Ga4InP4As (R3m), neutral As on the Ga site (As_Ga) (site 4 of 4), calculated in a cell of 30 atoms / OFR2 / computed widest gap near the Fermi level: 0.309 eV / computed gap between filled and empty levels: 0.309 eV
GaAg2SrSi (I4mm) / DFT-PBEsol / bulk modulus: 74 GPa
InPt4(1 0 0) surface (I4/m), 9.4 Å thin film / DFT-PBEsol / work function: 5.11 eV
Sn3Ag7 (C2/m) / DFT-r2SCAN / energy of formation: 0.07 eV/atom